When the aqueous cleavage of the Si-Si bond of Si(OSiH3)(SiH3)(OH)-SiH3 (a cluster model of silicon with oxygen) by F⁻ (3 further explicit waters, etchant at 1 mol/L, associative path) is calculated with r²SCAN-D4/SMD//B3LYP-D4 (remark: this method missed its lab check), the Gibbs energy barrier at 25 °C (largest rise from the reactants or any minimum reached first) is 45.0 kJ/mol and the log10 of the Eyring rate per bond in s⁻¹ (25 °C, 1 mol/L of etchant) is 4.9.

When the aqueous cleavage of the Hf-O bond of Hf(OSiH3)2(OH)-OSiH3 (a cluster model of a silicate of Hf) by H3PO4 (3 further explicit waters, etchant at 1 mol/L, an alternative to the lowest path found, a path on which the metal first binds the new group) is calculated with PBE0-D3(BJ)/SMD//B3LYP-D4 (remark: this method missed its lab check; rough, as a constrained structure stands in for a saddle; the metal has fewer neighbors than in many solids, so may react far more easily than its film; the metal may hold too few waters; ωB97M-V's barriers on metals are below measured ones; forms with a further bridge, which can be much lower, were left out), the Gibbs energy barrier at 25 °C (largest rise from the reactants or any minimum reached first) is 61.4 kJ/mol.

We ran LC-ωPBE-D3(BJ)/SMD//B3LYP-D4 on H3PO4-mediated Si–N bond cleavage in the Si(OH)3-NHSiH3 cluster model of SiN_x in water (2 further explicit waters, etchant at 1 mol/L, associative path) (remark: this method missed its lab check; ωB97M-V's Si-N barriers are far below those from measured etch rates) and found that its Gibbs energy barrier at 25 °C (largest rise from the reactants or any minimum reached first) is 37.0 kJ/mol and its log10 of the Eyring rate per bond in s⁻¹ (25 °C, 1 mol/L of etchant) is 6.3.

When the aqueous cleavage of the Si-O bond of Si(OH)3-OH by water (helped by ethylenediamine) (3 further explicit waters, etchant at 1 mol/L, associative path) is calculated with ωB97M-V/C-PCM//B3LYP-D4 (remark: this method missed its lab check), the Gibbs energy barrier at 25 °C (largest rise from the reactants or any minimum reached first) is 54.4 kJ/mol and the log10 of the Eyring rate per bond in s⁻¹ (25 °C, 1 mol/L of etchant) is 3.3.

When Si–N bond cleavage in Si(CH3)(OH)2-NHSiH3 (SiCN cluster model) by HF2⁻ and NH4⁺ in aqueous solution (3 further explicit waters, etchant at 1 mol/L, its parts already together, an alternative to the lowest path found, associative path) is calculated with PBE0-D3(BJ)/SMD//B3LYP-D4 (remark: this method missed its lab check; ωB97M-V's Si-N barriers are far below those from measured etch rates), the Gibbs energy barrier at 25 °C (largest rise from the reactants or any minimum reached first) is 67.3 kJ/mol.

We ran r²SCAN-D4/SMD//B3LYP-D4 on the aqueous cleavage of the Si-O bond of Si(NH2)3-OSiH3 (a cluster model of silicon oxynitride) by HO2⁻ (keeping its O-O bond) (3 further explicit waters, etchant at 1 mol/L, an alternative to the lowest path found, associative path) (remark: this method missed its lab check) and found that its Gibbs energy barrier at 25 °C (largest rise from the reactants or any minimum reached first) is 48.6 kJ/mol.

When Ti-O bond breaking by H2PO4⁻(aq) in TiO2 modeled as a Ti(OH)3-OTi(OH)3 cluster (3 further explicit waters, etchant at 1 mol/L, a path on which the metal first binds the new group) is calculated with r²SCAN-D4/SMD//B3LYP-D4 (remark: this method missed its lab check; the metal has fewer neighbors than in many solids, so may react far more easily than its film; the metal may hold too few waters; ωB97M-V's barriers on metals are below measured ones; forms with a further bridge, which can be much lower, were left out), the Gibbs energy barrier at 25 °C (largest rise from the reactants or any minimum reached first, even off the path) is 57.2 kJ/mol and the log10 of the Eyring rate per bond in s⁻¹ (25 °C, 1 mol/L of etchant) is 2.8.

We ran PBE0-D3(BJ)/SMD//B3LYP-D4 on the aqueous cleavage of the Si-O bond of Si(NH2)3-OSiH3 (a cluster model of silicon oxynitride) by OH⁻ with N(CH3)4⁺ (3 further explicit waters, etchant at 1 mol/L, its parts already together, associative path) (remark: this method missed its lab check) and found that its Gibbs energy barrier at 25 °C (largest rise from the reactants or any minimum reached first) is 58.7 kJ/mol and its log10 of the Eyring rate per bond in s⁻¹ (25 °C, 1 mol/L of preassociated etchant) is 2.5.

We ran LC-ωPBE-D3(BJ)/SMD//B3LYP-D4 on the aqueous cleavage of the Ge-O bond of Ge(GeH3)3-OGeH3 (a cluster model of germanium's native oxide) by HF (3 further explicit waters, etchant at 1 mol/L, associative path) (remark: this method missed its lab check; rough, as its top isn't a saddle) and found that its Gibbs energy barrier at 25 °C (largest rise from the reactants or any minimum reached first) is 63.4 kJ/mol and its log10 of the Eyring rate per bond in s⁻¹ (25 °C, 1 mol/L of etchant) is 1.7.

We ran ωB97M-V/SMD//B3LYP-D4 on the aqueous cleavage of the Ge-O bond of Ge(GeH3)3-OGeH3 (a cluster model of germanium's native oxide) by H2O2 (keeping its O-O bond) (3 further explicit waters, etchant at 1 mol/L, an alternative to the lowest path found, associative path) (remark: this method missed its lab check; rough, as a constrained structure stands in for a saddle) and found that its Gibbs energy barrier at 25 °C (largest rise from the reactants or any minimum reached first) is 109.6 kJ/mol.

When the aqueous cleavage of the Si-N bond of Si(NH2)F2-NHSiH3 (a cluster model of silicon nitride) by H2PO4⁻ (3 further explicit waters, etchant at 1 mol/L, associative path) is calculated with ωB97M-V/SMD//B3LYP-D4 (remark: this method missed its lab check; probably overstates the barrier, as another protonated group would leave first; ωB97M-V's Si-N barriers are far below those from measured etch rates), the Gibbs energy barrier at 25 °C (largest rise from the reactants or any minimum reached first) is 33.3 kJ/mol and the log10 of the Eyring rate per bond in s⁻¹ (25 °C, 1 mol/L of etchant) is 7.0.

When the aqueous cleavage of the Sc-O bond of ScCl2(H2O)-OSc(OH)2(H2O) (a cluster model of Sc2O3) by F⁻ (3 further explicit waters, etchant at 1 mol/L, a path on which the metal first binds the new group) is calculated with PBE0-D3(BJ)/SMD//B3LYP-D4 (remark: this method missed its lab check; another path, with a much lower barrier, may be taken instead; the metal has fewer neighbors than in many solids, so may react far more easily than its film; the metal may hold too few waters; ωB97M-V's barriers on metals are below measured ones; forms with a further bridge, which can be much lower, were left out), the Gibbs energy barrier at 25 °C (largest rise from the reactants or any minimum reached first) is 43.8 kJ/mol and the log10 of the Eyring rate per bond in s⁻¹ (25 °C, 1 mol/L of etchant) is 5.1.